formula & system & theory & remark & E$_{seg}$^surf for solute left on SiC after separation (reference: substitutional site in bulk NiSi$_{2}$, negative if bound) [eV] \\
\hline
S substituting for Ni at the coincidence interface of Si-terminated NiSi$_{2}$(111) with Si-terminated 3C-SiC(111) & interfacial solute density of one atom per 1.13 nm², 9:13 surface cells in coincidence at 13.9°, SiC side strained by 2.9% and 2.9% & r2SCAN meta-GGA & not checked against measurements; an idealized interface, with no sites tried inside the SiC; the conductor would break within itself first; includes a transfer of charge that parted faces wouldn't have & -4.33 \\